Computed values

Ti2TaMo2S2 (titanium tantalum molybdenum sulfide) (I4/mmm, tetragonal) by r2SCAN => D_calc 7.59 g/cc, formation energy ΔEcp relative to the most competing phases 132 meV/atom, cohesion energy 5.82 eV per atom, electronic DOS g(EF) 0.65 per eV per atom